First-principles data

Crystal & Case & Theory & Remark & Result \\
\hline
otherwise hydrogen-covered germanium (001)-(2×1) surface & reaction Ge2H6(g) → Ge2H5* + H* (dissociative adsorption) at the two atoms of one dimer (bare Ge and bare Ge), 2.56 nm² supercell & transition-state theory on r²SCAN+rVV10 & this method missed its lab check on barriers & log10 of the rate of crossing the barrier in s⁻¹ (from the gas at 1 Torr, per free site, 300 °C) 1.1; log10 of the rate of crossing the barrier in s⁻¹ (from the gas at 1 Torr, per free site, 400 °C) 1.1; log10 of the rate of crossing the barrier in s⁻¹ (from the gas at 1 Torr, per free site, 500 °C) 1.2; log10 of the rate constant of crossing the barrier in s⁻¹ (from the adsorbed state, 300 °C) 7.8; log10 of the rate constant of crossing the barrier in s⁻¹ (from the adsorbed state, 400 °C) 8.5; log10 of the rate constant of crossing the barrier in s⁻¹ (from the adsorbed state, 500 °C) 9.0 \\
rutile (O$_2$Ti) & Ti-site K & r²SCAN & - & distance from the K atom to its nearest neighbour, O (charge +1) 2.30 Å; displacement of the K atom from the lattice site (charge +1) 1.23 Å; distance from the K atom to its nearest neighbour, O (charge -1) 2.29 Å; displacement of the K atom from the lattice site (charge -1) 0.65 Å; distance from the K atom to its nearest neighbour, O (charge -3) 2.25 Å; displacement of the K atom from the lattice site (charge -3) 0.19 Å \\